Crystal & Space group & Theory & Lowest optical-branch frequency at the BZ center (negative for an imaginary mode) [cm^-1] \\
\hline
Sn3Cu2AgS8 & R-3m & PET-OMat-S (machine-learned potential) & 51.63 \\
CuAsTe3 & Cmc21 & MACE-MPA-0 (machine-learned potential) & 12.47 \\
Mn3TeO8 & No. 3 & SevenNet-l3i5 (machine-learned potential) & 145.8 \\
MnTiBr6 & R-3 & PBEsol & 57.37 \\
Mn2NiZnC & P4/mmm & PBEsol & 143.3 \\
Ti3V3Ir2 & No. 155 & MACE-MPA-0 (machine-learned potential) & 75.97 \\
Ba4Pb3O10 & I4/mmm & SevenNet-0 (machine-learned potential) & 39.29 \\
BaAuGe3 & I4mm & MACE-MPA-0 (machine-learned potential) & 68.25 \\